Computed values

Rh2O3(II)-type In2O3 by HSE06 hybrid DFT → computed band gap 2.46 eV; vs experimental value: In2O3 (cubic, Ia-3): band gap = 2.8 eV